Calculations on the (0001) Pb₃Rh₈Sc₆ surface [P3̄m1] with r²SCAN (remark: on (0001), O next to Pb, H to Rh) yield a dissociation barrier of adsorbed H₂O (r2SCAN) of 1.22 eV, a ΔE‡_diss from H₂O(g) (r²SCAN) of 1.03 eV and a H₂O dissociation TS energy (r2SCAN) of 1.03 eV.
With r²SCAN, we obtain for the (1 1 2) SnAuPt₄CoCa surface [P4/mmm] (remark: on (112), O next to Ca, H to Pt) a dissociation barrier of adsorbed H₂O (r2SCAN) of 0.71 eV and a H₂O dissociation TS energy (r2SCAN) of -0.14 eV.
With r²SCAN, we obtain for the (1 1 0) Ga₄Mn surface [Im3̄m] (remark: on (110), O next to Ga, H to Ga and Mn) a dissociation barrier of adsorbed H₂O (r2SCAN) of 0.82 eV, a ΔE‡_diss from H₂O(g) (r²SCAN) of 0.47 eV and a H₂O dissociation TS energy (r2SCAN) of 0.47 eV.
With r²SCAN, we obtain for the (0001) surface of Ta3B4As [P-6m2] (remark: on the Ta side of (0001), next to Ta) a dissociation barrier of adsorbed H₂O (r2SCAN) of 0.46 eV, a H₂O dissociation TS energy (r2SCAN) of -0.34 eV and a r2SCAN dissociative adsorption energy of H₂O (adjacent fragments) of -2.59 eV.
Calculations on the (111) surface of LiMgMnIn14As16 [Fmm2] with r²SCAN (remark: on the MgIn3As4 side of (111), O next to In, H to As) yield a dissociation barrier of adsorbed H₂O (r2SCAN) of 0.96 eV, a H₂O dissociation TS energy (r2SCAN) of -0.14 eV and a r2SCAN dissociative adsorption energy of H₂O (adjacent fragments) of -0.26 eV.
With r²SCAN, we obtain for the (111) surface of Pt3Al [Pm-3m] (remark: on (111), nearest to Al and Pt) a dissociation barrier of adsorbed H₂O (r2SCAN) of 0.46 eV, a H₂O dissociation TS energy (r2SCAN) of -0.12 eV and a r2SCAN dissociative adsorption energy of H₂O (adjacent fragments) of -0.66 eV.
Calculations on the (001) surface of Sn6As4OS [Cm] with r²SCAN (remark: on the As side of (001), O next to Sn, H to O) yield a dissociation barrier of adsorbed H₂O (r2SCAN) of 0.16 eV, a H₂O dissociation TS energy (r2SCAN) of -0.1 eV and a r2SCAN dissociative adsorption energy of H₂O (adjacent fragments) of -0.18 eV.
Calculations on the (0001) Hg₆Zr₁₃N₈ surface [R3̄m] with r²SCAN (remark: on (0001), nearest to Hg) yield a dissociation barrier of adsorbed H₂O (r2SCAN) of 1.37 eV, a ΔE‡_diss from H₂O(g) (r²SCAN) of 1.11 eV and a H₂O dissociation TS energy (r2SCAN) of 1.11 eV.
With r²SCAN, we obtain for the (0 0 1) TiAlN₂ surface [P4/mmm] (remark: on the AlN side of (001), O nearest to Al, H to N) a dissociation barrier of adsorbed H₂O (r2SCAN) of 0.08 eV and a H₂O dissociation TS energy (r2SCAN) of -0.64 eV.
With r²SCAN, we obtain for the (100) surface of Nb4Rh17Te4 [C222] (remark: on the Rh side of (100), next to Rh) a dissociation barrier of adsorbed H₂O (r2SCAN) of 1.03 eV, a ΔE‡_diss from H₂O(g) (r²SCAN) of 0.73 eV, a r2SCAN dissociative adsorption energy of H₂O (adjacent fragments) of 0.41 eV and a H₂O dissociation TS energy (r2SCAN) of 0.73 eV.
Calculations on the (0 0 1) Th₃As₅S surface [Pmmn] with r²SCAN (remark: on (001), O next to Th, H to As and Th) yield a dissociation barrier of adsorbed H₂O (r2SCAN) of 0.72 eV and a H₂O dissociation TS energy (r2SCAN) of -0.15 eV.
Calculations on the (1 1 3) AlZn₂Pt₈Ir surface [P4/mmm] with r²SCAN (remark: on (113), O next to Al, H to Pt) yield a dissociation barrier of adsorbed H₂O (r2SCAN) of 0.53 eV and a H₂O dissociation TS energy (r2SCAN) of -0.03 eV.
With r²SCAN, we obtain for the (112̄0) SnZnRu₂ surface [P6₃/mmc] (remark: on (11−20), O next to Zn, H to Ru) a dissociation barrier of adsorbed H₂O (r2SCAN) of 0.43 eV and a H₂O dissociation TS energy (r2SCAN) of -0.06 eV.
With r²SCAN, we obtain for the (001) surface of MnCo2Sn3 [Cmmm] (remark: on the MnCo2Sn side of (001), O next to Mn, H to Co and Mn) a dissociation barrier of adsorbed H₂O (r2SCAN) of 0.83 eV, a ΔE‡_diss from H₂O(g) (r²SCAN) of 0.32 eV and a H₂O dissociation TS energy (r2SCAN) of 0.32 eV.
Calculations on the (21̄1̄1) Ga₂Zn₇ surface [P3̄1m] with r²SCAN (remark: on (2−1−11), next to Zn) yield a dissociation barrier of adsorbed H₂O (r2SCAN) of 1.19 eV, a ΔE‡_diss from H₂O(g) (r²SCAN) of 0.98 eV, a r2SCAN dissociative adsorption energy of H₂O (adjacent fragments) of 0.21 eV and a H₂O dissociation TS energy (r2SCAN) of 0.98 eV.
Calculations on the (102) surface of Cu3SnS4 [I-42m] with r²SCAN (remark: on (102), nearest to S and Sn) yield a dissociation barrier of adsorbed H₂O (r2SCAN) of 0.64 eV, a H₂O dissociation TS energy (r2SCAN) of -0.32 eV and a r2SCAN dissociative adsorption energy of H₂O (adjacent fragments) of -0.45 eV.
Calculations on the (1 0 0) Sn₄InZn₆BiO₆ surface [Pm] with r²SCAN (remark: on the ZnO side of (100), O next to Zn, H to O) yield a dissociation barrier of adsorbed H₂O (r2SCAN) of 0.29 eV, a H₂O dissociation TS energy (r2SCAN) of -0.88 eV and a r2SCAN dissociative adsorption energy of H₂O (adjacent fragments) of -1.16 eV.
Calculations on the (0 0 1) Sc₅Se₅S₃ surface [P2₁] with r²SCAN (remark: on (001), O next to Sc, H to S) yield a dissociation barrier of adsorbed H₂O (r2SCAN) of 0.74 eV, a H₂O dissociation TS energy (r2SCAN) of -0.51 eV and a r2SCAN dissociative adsorption energy of H₂O (adjacent fragments) of -1.44 eV.
Calculations on the (130) surface of Ta3GaN [Cmcm] with r²SCAN (remark: on (130), next to Ta) yield a dissociation barrier of adsorbed H₂O (r2SCAN) of 0.48 eV, a r2SCAN dissociative adsorption energy of H₂O (adjacent fragments) of -1.84 eV and a H₂O dissociation TS energy (r2SCAN) of -0.31 eV.
Calculations on the (100) surface of Nb2ReRuAu2 [Pmma] with r²SCAN (remark: on (100), O next to Nb, H to Nb and Re) yield a dissociation barrier of adsorbed H₂O (r2SCAN) of 0.42 eV, a H₂O dissociation TS energy (r2SCAN) of -0.51 eV and a r2SCAN dissociative adsorption energy of H₂O (adjacent fragments) of -2.05 eV.
Calculations on the (1 0 0) Ti₃MgN surface [Pm3̄m] with r²SCAN (remark: on the MgTi side of (100), O next to Mg and Ti, H to Ti) yield a dissociation barrier of adsorbed H₂O (r2SCAN) of 0.39 eV and a H₂O dissociation TS energy (r2SCAN) of -0.4 eV.
With r²SCAN, we obtain for the (1 1 0) chalcopyrite SnMgAs₂ surface (remark: on (110), O next to Mg, H to As) a dissociation barrier of adsorbed H₂O (r2SCAN) of 0.85 eV and a r2SCAN dissociative adsorption energy of H₂O (adjacent fragments) of -0.44 eV.
Calculations on the (1 0 3) Nb₂HfC₂ surface [Immm] with r²SCAN (remark: on (103), O nearest to Hf and Nb, H to Hf) yield a dissociation barrier of adsorbed H₂O (r2SCAN) of 0.26 eV and a H₂O dissociation TS energy (r2SCAN) of -0.5 eV.
With r²SCAN, we obtain for the (0001) ThBi₂₄Pb₃Te₂₄S₄ surface [R3m] (remark: on the S side of (0001), O next to Th, H to S) a dissociation barrier of adsorbed H₂O (r2SCAN) of 0.66 eV, a H₂O dissociation TS energy (r2SCAN) of -0.15 eV and a r2SCAN dissociative adsorption energy of H₂O (adjacent fragments) of -0.54 eV.